Computed values

crystal  space group  system  method  on-site force constant of Cl along the softest direction [eV/Å²]  middle eigenvalue of the on-site force-constant matrix of Cl [eV/Å²]  maximum principal value of the onsite force-constant tensor Φ_ii of the chlorine atom [eV/Å²]
alpha-gallia  R-3c  Cl_{O}, charge +1  r2SCAN  7.2  15.8  22.2